Computed values

We ran r2SCAN on TiCu2Zn in Fm-3m and found that its enthalpy of formation is -0.19 eV/atom.
When Th4Sb3N4 in Amm2 is calculated with r2SCAN, the enthalpy of formation is -1.60 eV/atom.
We ran r²SCAN+U+rVV10 on CuPd2Br6 in C2/c and found that its enthalpy of formation is -0.36 eV/atom.
When Y2NiIn3 in Pmm2 is calculated with r2SCAN, the enthalpy of formation is -0.51 eV/atom.
We ran r2SCAN on La2Mn12P7 in P-6 and found that its enthalpy of formation is -0.72 eV/atom.
We ran r²SCAN+U on CaMn2F10 in C2 and found that its enthalpy of formation is -2.87 eV/atom.
We ran r2SCAN on Fe5B2As in I4/mcm and found that its enthalpy of formation is -0.16 eV/atom.
We ran r2SCAN on HfVCo in Imma and found that its enthalpy of formation is -0.21 eV/atom.
When Yb2FeSbO7 in Imma is calculated with r²SCAN+U, the enthalpy of formation is -2.60 eV/atom.
We ran r²SCAN+U on PbLaCoSbO6 in Pc and found that its enthalpy of formation is -2.11 eV/atom.
When RuPdP in F-43m is calculated with r2SCAN, the enthalpy of formation is -0.52 eV/atom.
We ran r2SCAN on Ce2Rh6H in Fm-3m and found that its enthalpy of formation is -0.62 eV/atom.
We ran r2SCAN on Ti3FeNi2 in Cmmm and found that its enthalpy of formation is -0.30 eV/atom.
We ran r²SCAN+U on BaCr(BO3)2 in P-1 and found that its enthalpy of formation is -2.67 eV/atom.
When TbFeGe2 in P21/m is calculated with r2SCAN, the enthalpy of formation is -0.49 eV/atom.
When K3BrCl2 in P-3m1 is calculated with r²SCAN+rVV10, the enthalpy of formation is -2.18 eV/atom.